crystal & space group & theory & calculated bandgap energy [eV] \\
\hline
FePd6 & R-3m & r2SCAN & 0.00 \\